First-principles data

NO adsorbed on Mo(110) by RPBE//rev-vdW-DF2 (remark: the same calculation in rev-vdW-DF2 missed its lab check) → ΔE_ads (negative for stable adsorption) -2.97 eV, E_f [NH3(g)/H2O(g)/H2(g) reference] 1.13 eV
SiH4 adsorbed on hydroxylated m-HfO2(001), 7.6 bridging OH nm⁻², molecular adsorption, coverage 0.95 nm⁻² by RPA@PBEsol//r²SCAN+rVV10 (remark: not checked against measurements) → binding energy to the surface (negative if bound) -0.21 eV